lithium copper oxide (Li₅CuO₄) (P1̄) was studied in r²SCAN, where its ΔEf equals -1.68 eV per atom.
Zr₃TiSi₄O₁₆ (C2) was studied in MACE-MPA-0+D3(BJ) (machine-learned potential), where its ΔEf equals -3.20 eV per atom.